Simulation summary

We ran GGA-PBEsol on Mg48Si34O147H62 (Pm) (remark: it relaxed far from the starting structure) and found that its energy of formation is -2.33 eV per atom. When it is measured, the formation enthalpy is -71425 kJ/mol (antigorite, 298.15 K).
When TaNi3 (P21/m) is calculated with r²SCAN, the energy of formation is -0.34 eV per atom.